{"compound": "Ta3Nb3C2N4", "space_group": "Pmm2, orthorhombic", "system": "superlattice with a 1 + 1 repeat", "method": "PET-OMat-S (machine-learned potential)", "mean atomic volume [Å³/atom]": 11.2}
{"compound": "MoWSi2C4", "space_group": "P3m1, trigonal", "system": "superlattice with a 1 + 1 repeat", "method": "MACE-MPA-0 (machine-learned potential)", "mean atomic volume [Å³/atom]": 11.6}
{"compound": "NaAgAuAs", "space_group": "Amm2", "system": "1 + 1 superlattice", "method": "GGA-PBE", "mean separation ⟨d⟩ between silver and its 15 closest neighbors [Å]": 3.265}
{"compound": "NiAs-type CrTe", "method": "GGA-PBEsol", "electronic density of states near the Fermi level (within about 0.4 eV) [states/eV per atom]": 0.683, "spin polarisation in the vicinity of the Fermi level [%]": 32.44, "maximum atom-resolved spin moment [Bohr magnetons]": 3.225, "experimental value": "ordered moment = 2.45 μB (NiAs type, for Cr)"}
{"compound": "LaScTaNbO8", "space_group": "I-4, tetragonal", "system": "superlattice with a 1 + 1 repeat", "method": "SevenNet-l3i5 (machine-learned potential)", "mean atomic volume [Å³/atom]": 12.9}
{"compound": "Cd3SSe2", "space_group": "Imm2, orthorhombic", "method": "GGA-PBEsol", "mean atomic volume [Å³/atom]": 27.0}
{"compound": "ordered Cd0.5Hg0.5S", "space_group": "Pmc21, orthorhombic", "system": "superlattice with a 1 + 1 repeat", "method": "GGA-PBEsol", "CBM effective mass [mₑ]": 0.04}
{"compound": "PdBrCl", "space_group": "P2/c", "system": "2 + 2 superlattice", "method": "rev-vdW-DF2", "remark": "doubtful", "hole effective mass (harmonic mean over directions) [mₑ]": 2.051}
{"compound": "MgSiS3", "system": "free-standing 2D crystal", "method": "DFT-LDA", "calculated E_g [eV]": 0.00}
{"compound": "Ba2Ag2BiAs", "space_group": "P-3m1", "system": "2 + 2 superlattice", "method": "GGA-PBEsol", "mean atomic volume [Å³/atom]": 29.4}
{"compound": "PtS2", "system": "free-standing 2D crystal, parallel-stacked bilayer, S on top of S", "method": "PBE+D3(BJ)", "lattice parameter a [Å]": 3.537, "⟨d_NN⟩ [Å]": 2.389, "thickness d from the bottommost to the topmost atom [Å]": 8.454, "spacing d between monolayer centers in the bilayer [Å]": 5.973}
{"compound": "YGe2", "space_group": "P6/mmm", "method": "r²SCAN", "formation energy [eV/atom]": -0.54}
{"compound": "MoS2", "system": "free-standing 2D crystal, bilayer, parallel stacking, S above a hollow site", "method": "rev-vdW-DF2", "remark": "doubtful", "electron affinity χ [eV]": 4.37}
{"compound": "Co3Ag", "space_group": "P63/mmc", "method": "PET-OMat-S (machine-learned potential)", "mean atomic volume [Å³/atom]": 12.7}
{"compound": "Ti2TaNbCu4", "space_group": "P4/mmm, tetragonal", "method": "WC", "remark": "doubtful: it includes the strain energy of another functional's geometry", "formation energy [eV/atom]": 0.07}
{"compound": "HgZnSiSe2S2", "space_group": "C2, monoclinic", "system": "superlattice with a 1 + 1 repeat", "method": "PBE+D3(BJ)+U", "CBM effective mass [mₑ]": 0.19}
{"compound": "SnGe3S2Se2", "space_group": "Pm, monoclinic", "method": "rev-vdW-DF2", "mean atomic volume [Å³/atom]": 23.2}
{"compound": "BaSrPt2Al2", "space_group": "Pmm2, orthorhombic", "system": "superlattice with a 1 + 1 repeat", "method": "GGA-PBE", "mean atomic volume [Å³/atom]": 26.5}
{"compound": "zinc-blende AlAs", "space_group": "F-43m", "method": "mBJ", "CBM effective mass [mₑ]": 0.36, "experimental value": "electron mass = 0.71 m_e (density-of-states, X minimum)"}
{"compound": "BiFeO3", "space_group": "R3c, rhombohedral", "method": "DFT-LDA", "remark": "not the ground state", "net magnetic moment μ [μ_B/atom]": 0.69, "experimental value": "BiFeO3 (perovskite): saturation moment per atom = 0.01 μB (in a saturating field, 5 K, weak ferromagnetism of canted antiferromagnet, epitaxial film, SQUID magnetometry)"}
{"compound": "Pd4SnPbGe2", "space_group": "P21, monoclinic", "system": "superlattice with a 2 + 2 repeat", "method": "r²SCAN", "mean separation ⟨d⟩ between tin and its 8 closest neighbors [Å]": 2.884, "mean separation ⟨d⟩ between lead and its 8 closest neighbors [Å]": 2.942}
{"compound": "TiNbC", "space_group": "P3m1, trigonal", "method": "PET-OMat-S (machine-learned potential)", "shear modulus (VRH average) [GPa]": 58.45, "Young's modulus (Voigt–Reuss–Hill average) [GPa]": 157.0, "second-order elastic constant C11 [GPa]": 337.3, "second-order elastic constant C12 [GPa]": 86.55, "second-order elastic constant C13 [GPa]": 84.82, "second-order elastic constant C33 [GPa]": 314.7}
{"compound": "ordered LaBr1.5Cl1.5", "space_group": "P-3, trigonal", "system": "superlattice with a 2 + 2 repeat", "method": "MACE-MPA-0 (machine-learned potential)", "shear modulus (VRH average) [GPa]": 15.17, "Young's modulus (Voigt–Reuss–Hill average) [GPa]": 38.55, "Poisson's ratio (Voigt–Reuss–Hill average)": 0.271, "polycrystalline longitudinal sound velocity [km s⁻¹]": 3.333, "speed of sound (shear waves, polycrystal) [km s⁻¹]": 1.869, "Debye temperature (elastic) [K]": 199.7}
{"compound": "Mg3SbAs", "space_group": "P2/c, monoclinic", "system": "superlattice with a 2 + 2 repeat", "method": "PET-MAD-S 1.6 (machine-learned potential)", "formation energy [eV/atom]": -0.62}
{"compound": "Pb4C2SiGe", "space_group": "Pm, monoclinic", "system": "superlattice with a 2 + 2 repeat", "method": "WC", "mean atomic volume [Å³/atom]": 25.1}
{"compound": "ordered Mg2Si0.5Ge0.5", "space_group": "P4/nmm, tetragonal", "system": "superlattice with a 2 + 2 repeat", "method": "GGA-PBE", "remark": "doubtful: the gap is so narrow that the bands may be inverted", "hole effective mass (harmonic mean over directions) [mₑ]": 0.159}
{"compound": "TaWMo4", "space_group": "Cmmm, orthorhombic", "system": "superlattice with a 1 + 1 repeat", "method": "LAK", "calculated E_g [eV]": 0.00}
{"compound": "HfZrPd2Sn2", "space_group": "P-4m2, tetragonal", "system": "superlattice with a 2 + 2 repeat", "method": "PET-OMat-S (machine-learned potential)", "formation energy [eV/atom]": -0.76}
{"compound": "GaSe", "system": "free-standing 2D crystal, bilayer, 180° twist, Se above a hollow site", "method": "DFT-LDA", "ionization energy [eV]": 5.66}
{"compound": "HfTiN", "space_group": "Cmmm, orthorhombic", "system": "superlattice with a 1 + 1 repeat", "method": "LAK", "electronic density of states near the Fermi level (within about 0.4 eV) [states/eV per atom]": 0.427}
{"compound": "Fe2CoNiB4", "space_group": "Pm", "system": "1 + 1 superlattice", "method": "GGA-PBE", "mean atomic volume [Å³/atom]": 7.9}
{"compound": "TiS2", "system": "free-standing 2D crystal, double layer, interlayer rotation 180°, S at the Ti top site", "method": "LDA (VWN)", "remark": "doubtful", "electronic density of states near the Fermi level (within about 0.2 eV) [states/eV per atom]": 0.169}